Computed values

r2SCAN meta-GGA run on amorphous InGaZnO4 of low density (5.24 g/cm³), O atom (bonded to 1 In, 1 Ga and 1 Zn; 3.42 Å from the defect) at an O vacancy holding one H (charge +1; as H on metal; the missing O was bonded to 2 Ga and 1 Zn; nearest metals Ga at 1.8 Å, Ga at 1.9 Å, Zn at 2.6 Å, Zn at 3.0 Å and Zn at 3.2 Å) (remark: not checked against measurements; a learned potential made the glass; without the cell's charged background, about 0.2 eV higher per unit of positive charge; with the core hole its sign may differ) finished: O 1s XPS binding energy shift (initial-state approximation) referenced to the mean of all O sites in the defect-free film = -0.05 eV, O 1s BE shift (initial state only, same atom, defective minus pristine) = 0.04 eV
r2SCAN meta-GGA run on am-In₂O₃, O atom (bonded to 3 In; 3.48 Å from the defect) at an O vacancy holding one H (charge +1; as H on metal; the missing O was bonded to 3 In; nearest metals In at 2.1 Å, In at 2.3 Å, In at 3.1 Å, In at 3.7 Å and In at 3.9 Å) (remark: not checked against measurements; a learned potential made the glass; includes a lasting rearrangement of the glass; without the cell's charged background, about 0.2 eV higher per unit of positive charge; with the core hole its sign may differ) finished: O 1s XPS binding energy shift (initial-state approximation) referenced to the mean of all O sites in the defect-free film = 0.66 eV, O 1s BE shift (initial state only, same atom, defective minus pristine) = -0.11 eV
r2SCAN meta-GGA run on a-InGaZnO (In:Ga:Zn = 10:1:1), O atom (bonded to 5 In; to 4 In without the defect; 2.43 Å from the defect) at an O vacancy (charge +2; the missing O was bonded to 3 In; nearest metals In at 1.7 Å, In at 2.3 Å, In at 2.4 Å, In at 3.1 Å and In at 3.3 Å) (remark: not checked against measurements; a learned potential made the glass; includes a lasting rearrangement of the glass; without the cell's charged background, about 0.2 eV higher per unit of positive charge; with the core hole its sign may differ) finished: O 1s XPS binding energy shift (initial-state approximation) referenced to the mean of all O sites in the defect-free film = 0.15 eV, O 1s BE shift (initial state only, same atom, defective minus pristine) = 0.00 eV
r2SCAN meta-GGA run on amorphous In-Ga-Zn oxide (In:Ga:Zn = 5:1:3), O atom (bonded to 2 In and 2 Zn; to 3 In and 1 Zn without the defect; 2.61 Å from the defect) at an O vacancy (charge +2; the missing O was bonded to 3 In and 1 Zn; nearest metals Zn at 2.1 Å, In at 2.5 Å, In at 2.8 Å, In at 2.9 Å and Zn at 3.2 Å) (remark: not checked against measurements; a learned potential made the glass; includes a lasting rearrangement of the glass; without the cell's charged background, about 0.2 eV higher per unit of positive charge; with the core hole its sign may differ) finished: O 1s XPS binding energy shift (initial-state approximation) referenced to the mean of all O sites in the defect-free film = 0.15 eV, O 1s BE shift (initial state only, same atom, defective minus pristine) = 0.10 eV
r2SCAN meta-GGA run on amorphous In-Ga oxide (In:Ga = 1:1), O atom (bonded to 1 In and 2 Ga; 3.46 Å from the defect) at an O vacancy holding one H (charge +1; as H on metal; the missing O was bonded to 4 In; nearest metals In at 2.2 Å, In at 2.3 Å, In at 2.4 Å, In at 2.5 Å and In at 3.7 Å) (remark: not checked against measurements; a learned potential made the glass; without the cell's charged background, about 0.2 eV higher per unit of positive charge; with the core hole its sign may differ) finished: O 1s XPS binding energy shift (initial-state approximation) referenced to the mean of all O sites in the defect-free film = 0.59 eV, O 1s BE shift (initial state only, same atom, defective minus pristine) = 0.20 eV
r2SCAN meta-GGA run on amorphous In-Ga-Zn oxide (In:Ga:Zn = 1:2:1), O atom (bonded to 1 In, 1 Ga and 2 Zn; 3.71 Å from the defect) at an O vacancy (charge 0; the missing O was bonded to 1 In and 2 Ga; nearest metals Ga at 1.4 Å, In at 1.7 Å, Ga at 2.9 Å, Zn at 3.3 Å and Ga at 3.4 Å) (remark: not checked against measurements; a learned potential made the glass; with the core hole its sign may differ) finished: O 1s XPS binding energy shift (initial-state approximation) referenced to the mean of all O sites in the defect-free film = 0.35 eV, O 1s BE shift (initial state only, same atom, defective minus pristine) = -0.09 eV
r2SCAN meta-GGA run on a-InGaZnO (In:Ga:Zn = 1:1:2), O atom (bonded to 1 In and 3 Zn; 3.12 Å from the defect) at an O vacancy (charge +2; the missing O was bonded to 1 In and 3 Zn; nearest metals In at 2.1 Å, Zn at 2.3 Å, Zn at 2.5 Å, Zn at 2.8 Å and Ga at 3.4 Å) (remark: not checked against measurements; a learned potential made the glass; without the cell's charged background, about 0.2 eV higher per unit of positive charge; with the core hole its sign may differ) finished: O 1s XPS binding energy shift (initial-state approximation) referenced to the mean of all O sites in the defect-free film = 0.24 eV, O 1s BE shift (initial state only, same atom, defective minus pristine) = 0.18 eV
r2SCAN meta-GGA run on amorphous InGaO_x (In/Ga = 2/1), O atom (bonded to 3 In; 3.95 Å from the defect) at interstitial H (charge -1; as H on metal; nearest metals Ga at 1.5 Å, Ga at 2.6 Å, Ga at 2.9 Å, In at 2.9 Å and In at 3.3 Å) (remark: not checked against measurements; a learned potential made the glass; usually not the lowest form at this charge; includes a lasting rearrangement of the glass; without the cell's charged background, about 0.2 eV higher per unit of positive charge; with the core hole its sign may differ) finished: O 1s XPS binding energy shift (initial-state approximation) referenced to the mean of all O sites in the defect-free film = -0.76 eV, O 1s BE shift (initial state only, same atom, defective minus pristine) = -0.20 eV
r2SCAN meta-GGA run on amorphous InGaO_x (In/Ga = 1/5), O atom (bonded to 1 In and 2 Ga; 3.01 Å from the defect) at an O vacancy holding one H (charge +1; as H on metal; the missing O was bonded to 1 In and 3 Ga; nearest metals Ga at 2.0 Å, In at 2.3 Å, Ga at 2.4 Å, Ga at 2.9 Å and In at 3.6 Å) (remark: not checked against measurements; a learned potential made the glass; without the cell's charged background, about 0.2 eV higher per unit of positive charge; with the core hole its sign may differ) finished: O 1s XPS binding energy shift (initial-state approximation) referenced to the mean of all O sites in the defect-free film = -0.09 eV, O 1s BE shift (initial state only, same atom, defective minus pristine) = -0.07 eV
r2SCAN meta-GGA run on am-Ga₂O₃, O atom (bonded to 3 Ga; 3.82 Å from the defect) at interstitial H (charge +1; as a hydroxyl; nearest metals Ga at 2.5 Å, Ga at 2.6 Å, Ga at 2.9 Å, Ga at 3.0 Å and Ga at 3.3 Å) (remark: not checked against measurements; a learned potential made the glass; without the cell's charged background, about 0.2 eV higher per unit of positive charge; with the core hole its sign may differ) finished: O 1s XPS binding energy shift (initial-state approximation) referenced to the mean of all O sites in the defect-free film = -0.07 eV, O 1s BE shift (initial state only, same atom, defective minus pristine) = 0.04 eV
r2SCAN meta-GGA run on a-InGaZnO (In:Ga:Zn = 3:1:1), O atom (neighbours Zn at 1.85 Å (which has 4 O), In at 2.09 Å (5 O), In at 2.19 Å (4 O), Zn at 2.42 Å (4 O); 2.55 Å from the defect) at an O vacancy holding one H (charge +1; as H on metal; the missing O was bonded to 2 In and 1 Zn; nearest metals In at 1.9 Å, In at 2.2 Å, Zn at 3.0 Å, Ga at 3.2 Å and In at 3.7 Å) (remark: not checked against measurements; a learned potential made the glass; includes a lasting rearrangement of the glass; without the cell's charged background, about 0.2 eV higher per unit of positive charge; with the core hole its sign may differ) finished: O 1s XPS binding energy shift (initial-state approximation) referenced to the mean of all O sites in the defect-free film = 0.42 eV, O 1s BE shift (initial state only, same atom, defective minus pristine) = 0.53 eV
r2SCAN meta-GGA run on a-InGaZnO (In:Ga:Zn = 3:1:2), O atom (bonded to 2 In, 1 Ga and 1 Zn; 3.09 Å from the defect) at interstitial H (charge -1; as H on metal; nearest metals Ga at 1.8 Å, In at 1.8 Å, Zn at 2.9 Å, In at 3.0 Å and In at 3.3 Å) (remark: not checked against measurements; a learned potential made the glass; usually not the lowest form at this charge; without the cell's charged background, about 0.2 eV higher per unit of positive charge; with the core hole its sign may differ) finished: O 1s XPS binding energy shift (initial-state approximation) referenced to the mean of all O sites in the defect-free film = 0.11 eV, O 1s BE shift (initial state only, same atom, defective minus pristine) = -0.07 eV